Computed values

GGA-PBEsol run on BaTiO3 (Pm-3m, No. 221), cell parameters taken from SrTiO3 finished: bulk elastic modulus = 240 GPa [expt.: unstrained BaTiO3 (cubic perovskite, Pm-3m): bulk modulus = 200 GPa]